[DFT (PBEsol)] Mg5Y, slab cut parallel to the (101) plane, t_film ≈ 13 Å, surface ∥ parent {301}_tet, Ag replacing the outermost Mg: electronic DOS in a window of about ±0.2 eV centered on the Fermi energy = 0.700 states/eV per atom
[DFT (PBEsol)] CrGe, slab cut parallel to the (10-10) plane, ca. 12 Å thick: electronic DOS in a window of about ±0.2 eV centered on the Fermi energy = 0.975 states/eV per atom
[DFT (r2SCAN)] ScAl2 (space group P6/mmm), (11-20) surface, 13.4 Å film: electronic DOS in a window of about ±0.2 eV centered on the Fermi energy = 0.463 states/eV per atom
[DFT (PBEsol)] Mo6V (space group R-3m): electronic DOS in a window of about ±0.2 eV centered on the Fermi energy = 0.524 states/eV per atom, G_VRH = 123.7 GPa, Young's modulus (Voigt–Reuss–Hill average) = 322.2 GPa, single-crystal elastic constant C11 = 428.2 GPa, single-crystal elastic constant C12 = 179.8 GPa, single-crystal elastic constant C13 = 203.9 GPa
[DFT (LDA)] FeMn3, slab cut parallel to the (0001) plane, approximately 12 Å in thickness, {0001}-oriented in the parent hexagonal frame, tin in place of the outermost iron: electronic DOS in a window of about ±0.2 eV centered on the Fermi energy = 1.182 states/eV per atom
[DFT (LDA)] MgCo3Al2 (space group P4/mmm), (110) surface, 8.1 Å film: electronic DOS in a window of about ±0.2 eV centered on the Fermi energy = 1.221 states/eV per atom, spin polarisation near the Fermi level = -56.48 %, maximum local spin moment = 0.741 μB
[r²SCAN+SOC] Au5Ta (space group P4/mmm): electronic DOS in a window of about ±0.2 eV centered on the Fermi energy = 0.452 states/eV per atom
[DFT (LDA)] Bi2HgSn2 (space group P-1): electronic DOS in a window of about ±0.2 eV centered on the Fermi energy = 0.480 states/eV per atom